Simulation summary

HSE gives Mo substituting for Cr in Nb2CrFe3 (R-3m) (1 in 4) a density of states within about 0.4 eV of the Fermi energy of 0.833 states/eV per atom.